Simulation summary

1. cubic NiAl (nickel monoaluminide) (space group Pm-3m), vacancy-assisted Cr migration, occupying the Ni lattice site, associated with a missing Ni atom: optB86b-vdW on r2SCAN geometries (remark: the same calculation in r2SCAN missed its lab check; an upper bound) activation energy of diffusion at a fixed vacancy concentration 2.48 eV
2. Ti2CN (space group I41/amd), Os migration by the vacancy mechanism, an ordered alloy, on Ti's site, paired with a vacancy of Ti: r²SCAN (remark: this method missed its lab check) activation energy of diffusion at a fixed vacancy concentration 3.81 eV